a mean-field microkinetic model on optB88-vdW//rev-vdW-DF2 (worse than guessing on published processes) run on thermal Ru ALD (Ru(dmpd)2 + H2) on Ru(10-15), doses: 10 Pa for 2 s then 100 Pa for 10 s, with 5 s purges, dmpd: 2,4-dimethylpentadienyl (remark: this model missed its lab check; every site acts as a step edge in the model; the precursor already loosens a ligand as it lands; the model has no sink for the precursor's carbon, so any that stays limits growth; no growth of Ru; that may be false, as this functional puts deposition too far uphill; a gap in growth may be false, as a full layer can jam in the model) finished: net Ru loading per cycle at T = 100 °C = 0.00 atoms/nm²